{"formula": "cubic double perovskite Sr2NiIrO6", "xc": "r²SCAN+U", "conduction-band effective mass [mₑ]": 4.60}
{"formula": "NaTaSb2O8", "sg": "Cmmm", "xc": "r2SCAN", "formation enthalpy [eV/atom]": -2.04}
{"formula": "tetragonal MgAl4", "sg": "No. 87", "xc": "r2SCAN", "remark": "metallic, and in good metals electrons carry most of the heat", "κ_e (Wiedemann–Franz, 300 K) [W/m-K]": 190, "ratio of bulk to shear moduli (K/G)": 2.18, "compressional wave velocity [km s⁻¹]": 6.95, "S-wave velocity V_S [km s⁻¹]": 3.71, "Debye-averaged speed of sound [km s⁻¹]": 4.14, "θ_Debye [K]": 479, "minimum lattice contribution to the thermal conductivity [W/m-K]": 1.2}
{"formula": "tetragonal Ti2FePt2CuAl2", "sg": "No. 115", "xc": "r2SCAN", "zz component of the Ti electric-field-gradient tensor in its principal axis system [×10²¹ V/m²]": -1.16, "quadrupole asymmetry parameter for titanium": 0.93, "Ti NQCC (absolute value) [MHz]": 6.95, "maximum titanium nuclear quadrupole resonance (NQR) frequency [MHz]": 1.35, "zz component of the Fe electric-field-gradient tensor in its principal axis system [×10²¹ V/m²]": 0.52, "quadrupole asymmetry parameter for iron": 0.00}
{"formula": "Sr2PtP", "sg": "P21/m", "xc": "r²SCAN+rVV10", "imaginary part of the dielectric constant due to interband transitions at 0.5 eV": 10, "imaginary part of the dielectric constant due to interband transitions at 0.75 eV": 8.6, "imaginary part of the dielectric constant due to interband transitions at 1 eV": 8.2, "imaginary part of the dielectric constant due to interband transitions at 1.25 eV": 6.2, "imaginary part of the dielectric constant due to interband transitions at 1.5 eV": 5.8, "imaginary part of the dielectric constant due to interband transitions at 2 eV": 16}
{"formula": "monoclinic CaEuBr4", "sg": "No. 10", "xc": "r²SCAN+rVV10", "conduction-band effective mass [mₑ]": 0.73}
{"formula": "trigonal TbMgInCl6", "sg": "No. 163", "xc": "r²SCAN+rVV10", "energy spacing of the two uppermost valence bands [eV]": 0.46}
{"formula": "triclinic C9H8N2O", "sg": "No. 2", "xc": "r²SCAN+rVV10", "effective mass of electrons at an angle of 10° to [1−10] [mₑ]": 3.4, "effective mass of electrons at an angle of 24° to [110] [mₑ]": 5.6, "electron mass 5° off the ab-plane normal [mₑ]": 18}